At the GFN1-xTB (tight binding) level, Ge₃PbSi₃Sn (Pm) (+0.8% biaxial strain in the (001) plane) shows a lowest optical-branch frequency at the BZ center (negative for an imaginary mode) of -27.83 1/cm.
According to DFT-PBEsol, In₂NiPd (Fm3̄m) has a lowest optical-branch frequency at the BZ center (negative for an imaginary mode) of 98.51 1/cm.
At the DFT-PBEsol level, Mg₂Nb₂O₇ (C2/m) shows a lowest optical-branch frequency at the BZ center (negative for an imaginary mode) of 35.45 1/cm, an average electronic part of the relative permittivity of 3.766 and a directionally averaged long-wavelength refractive index of 1.941.
At the DFT-PBEsol level, NSc₂ (I4₁/amd) shows a lowest optical-branch frequency at the BZ center (negative for an imaginary mode) of 202.4 1/cm, a ρab (phonon-limited, 300 K) of 87.61 micro-ohm cm, a phonon-limited resistivity along the c axis at 300 K of 58.35 micro-ohm cm, an electron-phonon mass enhancement parameter λ of 0.606 and an electron MFP at 300 K of 2.581 nm.
According to PET-OMAD-S (machine-learned potential), Ga2Al2B3Sb7 (I-4m2) has a lowest optical-branch frequency at the BZ center (negative for an imaginary mode) of 37.73 1/cm, an orientation-averaged phonon thermal conductivity at 300 K of 22.71 W m-1 K-1, a phonon thermal conductivity κph in the plane normal to c at 300 K of 28.13 W m-1 K-1 and an average lattice thermal conductivity of the isotopically pure crystal at 300 K of 23.59 W m-1 K-1.
At the DFT (r2SCAN) level, BaCa₂PSb (P4mm) shows a lowest optical-branch frequency at the BZ center (negative for an imaginary mode) of 55.27 1/cm.
At the HSE06+D3(BJ) level, HfSnPtSe6 (R3) (at 3 GPa) shows a lowest optical-branch frequency at the BZ center (negative for an imaginary mode) of 20.26 1/cm.
At the PET-OMAD-S (machine-learned potential) level, CoNiZr₂ (P2₁/m) (at 8 GPa) shows a lowest optical-branch frequency at the BZ center (negative for an imaginary mode) of 110.7 1/cm.
According to DFT-PBEsol, BaSrTe2 (R3m) has a lowest optical-branch frequency at the BZ center (negative for an imaginary mode) of 75.02 1/cm, an average electronic part of the relative permittivity of 6.190, an orientation-averaged phonon thermal conductivity at 300 K of 3.285 W m-1 K-1, a phonon thermal conductivity κph in the plane normal to c at 300 K of 3.103 W m-1 K-1, a lattice thermal conductivity κL along c at 300 K of 3.647 W m-1 K-1 and an average lattice thermal conductivity of the isotopically pure crystal at 300 K of 3.339 W m-1 K-1.
At the hybrid DFT (HSE06) level, B₃KS₅ (P1) shows a lowest optical-branch frequency at the BZ center (negative for an imaginary mode) of 63.77 1/cm.
At the DFT-PBEsol level, Co₃PdSi₄ (R3) shows a lowest optical-branch frequency at the BZ center (negative for an imaginary mode) of 142.7 1/cm.
According to hybrid DFT (HSE06), Sc₂Te (I4/mmm) (+1.5% biaxial strain in the (001) plane) has a lowest optical-branch frequency at the BZ center (negative for an imaginary mode) of 88.19 1/cm.
At the DFT-PBEsol level, LiZn2GaCd (I-4m2) shows a lowest optical-branch frequency at the BZ center (negative for an imaginary mode) of 61.97 1/cm.
At the rVV10 level, dinitrogen monoxide (Pnma) shows a lowest optical-branch frequency at the BZ center (negative for an imaginary mode) of 27.90 1/cm.
According to MACE-MPA-0 (machine-learned potential), RhAuSn2 (P-3m1) has a lowest optical-branch frequency at the BZ center (negative for an imaginary mode) of 71.22 1/cm.
At the hybrid DFT (HSE06) level, barium metavanadate (C2/m) shows a lowest optical-branch frequency at the BZ center (negative for an imaginary mode) of 76.82 1/cm.